DFT-HSE06 gives Rb2NaRhI5Br (Cm) a calculated band gap Eg of 2.2 eV.

r2SCAN+rVV10 gives CuNiCo4 (F-43m) (at the lattice parameters of TiNiCo4) a calculated band gap Eg of 0.0 eV.

DFT-HSE06 predicts that Cs2NaAlBrF5 (I4mm) has a calculated band gap Eg of 5.7 eV.

DFT-HSE06 predicts that K3Cu3As2 (R-3m) has a calculated band gap Eg of 2.1 eV.

In experiments on unstrained Y2O3 (Ia-3), the band gap is 5.6 eV (approximate). DFT-HSE06 predicts that A-type Y2O3 ([1-100] axis strained by +2.25%, remaining dimensions unchanged) has a calculated band gap Eg of 5.6 eV.

DFT-HSE06 predicts that InGa2P2Sb (Cm) has a calculated band gap Eg of 1.2 eV.

HLE16 predicts that ordered Cs0.75Rb1.25Te (Pm) has a calculated band gap Eg of 3.1 eV.

HISS+SOC gives Mg2CdHgZnSe5 (Cm) (on the lattice of Mg2CdHgZnS5) a calculated band gap Eg of 2.7 eV.

r2SCAN+D3(BJ) predicts that In2BiSbSe4Te2 (Cm) has a calculated band gap Eg of 0.4 eV.

HISS predicts that LaMn2SbAs (Cmcm) has a calculated band gap Eg of 0.0 eV.

revTPSS gives Al6MoWCo4 (I4/mmm) (at the lattice parameters of Ti6MoWCo4) a calculated band gap Eg of 0.0 eV.

Experiment gives P (P-1) a band gap of 1.9 eV (fibrous red phosphorus). DD-r2SCANH predicts that white P (P-1) has a calculated band gap Eg of 4.4 eV.

DFT-r2SCAN predicts that FeCo2Ge (P4/mmm) has a calculated band gap Eg of 0.0 eV.

Experimentally, MgF2 (P42/mnm) has a band gap of 12.2 eV. DFT-HSE06 gives rutile MgF2 (P4_2/mnm) (TiO2 (rutile) type input geometry) a calculated band gap Eg of 9.5 eV.

DFT-PBEsol gives Cu2CdSiSTe3 (Cm) a calculated band gap Eg of 0.4 eV.

HISS gives Pb2SnSTe2 (P3m1) a calculated band gap Eg of 0.9 eV.